compound, space group, method, harmonic volumetric heat capacity at 298 K (r2SCAN) [MJ/(m³·K)]
antifluorite Li2Te, -, DFT-r2SCAN, 1.62
cubic AlN, "Fm-3m, No. 225", DFT-r2SCAN, 3.17